First-principles data

amorphous oxide with a metal composition of In:Ga:Zn = 1:3:2, Zn atom (bonded to 5 O at 1.94 to 2.35 Å), defect-free, quenched sample 6 | r2SCAN (remark: such values missed their lab check; a learned potential made the glass) | QCC C_Q for Zn-67 -9.0 MHz | quadrupolar asymmetry 0.36